Formula & Symmetry & Theory & Remark & Formation energy [eV per atom] \\
\hline
TaAlEu$_{2}$O$_{6}$ & Fm-3m & PBE+U & - & -3.46 \\
CrScSr$_{3}$O$_{6}$ & R-3c & PBE+U & - & -3.19 \\
HfTi2Si2 & I4/mmm & GGA-PBEsol & doubtful: it includes the strain energy of another functional's geometry & -0.67 \\
Ba$_{5}$As$_{3}$H & P6$_{3}$/mcm & PET-OMAD-S (machine-learned potential) & - & -1.01 \\